DFT results

reaction Al(CH3)3* → Al(CH3)2* + CH3* on Rh(211) precovered with 1.7 hfac per nm², 1.78 nm² cell, hfac: hexafluoroacetylacetonate | optB88-vdW//rev-vdW-DF2 (remark: the same calculation in rev-vdW-DF2 missed its lab check on clean surfaces' barriers; the layer has a lower arrangement that the search missed; the layer rearranges into a higher form than its reference, and a lower one may exist; the search may have missed a lower arrangement of the layer) | apparent activation barrier, referenced to the gas-phase reactant: -1.76 eV
bare Mo(110), Mg atom (bonded to 4 C, and to 3 Mo of the surface) of intact adsorbed MgCp2, coverage 0.89 per nm² | r2SCAN ΔSCF on r2SCAN+rVV10 geometries (remark: not checked against measurements; partly dissociated, with a bond stretched by over 18%) | core-level Mg 2p3/2 binding-energy shift (relative to Mg bonded to 10 C in gaseous MgCp2, after adding the adsorbate-free surface's work function): -2.24 eV | initial-state part of the Mg 2p3/2 shift (relative to Mg bonded to 10 C in gaseous MgCp2, after adding the adsorbate-free surface's work function): 0.85 eV | final-state (screening) part of the Mg 2p3/2 shift (relative to Mg bonded to 10 C in gaseous MgCp2, after adding the adsorbate-free surface's work function): -3.09 eV